Simulation summary

crystal, space group, system, method, remark, surface energy [J/m²]
α-SnS, -, (011)-oriented surface, r2SCAN meta-GGA, -, 0.3
L10 PtCd, -, (201)-oriented surface, r2SCAN meta-GGA, -, 1.3
SrZn4, No. 139, (112)-oriented surface, r2SCAN meta-GGA, -, 0.8
Pt2GaSi, No. 11, (011)-oriented surface, r2SCAN meta-GGA, -, 1.3
Cs3W2Si2N8, Pmm2, (100) surface, r2SCAN meta-GGA, perhaps lowered by a distortion, 0.7
Tl2WO4, No. 164, (0001)-oriented surface, r2SCAN meta-GGA, -, 0.1
Sc2SbAs, No. 166, (10-14)-oriented surface, r2SCAN meta-GGA, -, 0.7
Mg2NiF6, No. 136, (103)-oriented surface, r2SCAN meta-GGA, -, 0.9
Ti3BO, No. 62, (101)-oriented surface, r2SCAN meta-GGA, -, 2.5
NbTe2I2, No. 12, (111)-oriented surface, r2SCAN+rVV10, -, 0.2
CsLaRh4Si4, No. 123, "(001)-oriented surface, another termination", r2SCAN meta-GGA, -, 0.5
Be2GaGeSiN5, No. 20, (051)-oriented surface, r2SCAN meta-GGA, -, 2.4
Ge2ON2, No. 36, (010)-oriented surface, r2SCAN+rVV10, may be polar, 1.9
CaY2Ir2GeSi2, Cmcm, (010) surface, r2SCAN meta-GGA, -, 1.0
Cu12Al, Im-3, (100) surface, r2SCAN meta-GGA, -, 1.6
Mo2Be3Si, P4332, (111) surface, r2SCAN meta-GGA, -, 2.4
In8Bi, No. 162, (2-1-12)-oriented surface, r2SCAN+rVV10, -, 0.5
Hf3TiPoTe, No. 99, (001)-oriented surface, DFT-LDA, -, 0.2
Ti3Os4Ge, No. 229, (321)-oriented surface, DFT (PBEsol), -, 3.1
Hf2RuPdAs2, No. 122, (105)-oriented surface, r2SCAN meta-GGA, -, 1.9
Co9Ga8Sb2, No. 123, (001)-oriented surface, r2SCAN meta-GGA, -, 0.0
scheelite-type RbReO4, -, (114)-oriented surface, r2SCAN meta-GGA, -, 0.2
VGaAl2, I-4m2, (112) surface, r2SCAN+rVV10, -, 1.8
CsAgZrS3, No. 63, (130)-oriented surface, r2SCAN+rVV10, -, 0.5
Ag2ZnTiS4, No. 82, (112)-oriented surface, r2SCAN meta-GGA, -, 0.5
Mg2TeO5, No. 63, (110)-oriented surface, r2SCAN meta-GGA, -, 0.8
CaAuC3, No. 164, (0001)-oriented surface, r2SCAN meta-GGA, -, 0.5
Zn7GeF16, No. 6, (100)-oriented surface, r2SCAN+rVV10, -, 0.6
Y2C2Sb, No. 12, (11-2)-oriented surface, r2SCAN+rVV10, -, 0.7
Li5MgSbSe2, No. 44, (101)-oriented surface, r2SCAN+rVV10, -, 0.5
α-PbO2, -, (111)-oriented surface, r2SCAN+rVV10, -, 1.2
AgGa(CO3)2, No. 148, (01-12)-oriented surface, r2SCAN+rVV10, -, 0.8